According to hybrid DFT (HSE06), the Ca(Hf)–Cu(i) pair in monoclinic hafnium dioxide (P21/c) (charge +2, spin 1/2, about C1 symmetry, nucleus: Hf with 7 O at 2.07 to 2.18 Å, 2.07 Å from the atom with the most spin) (remark: the isotropic part lacks core polarization) has a hafnium-177 hyperfine interaction tensor eigenvalue closest to zero of -20.1 MHz, a ¹⁷⁷Hf A-tensor eigenvalue of intermediate magnitude of -22.3 MHz and a ¹⁷⁷Hf A-tensor eigenvalue of largest magnitude of -23.3 MHz.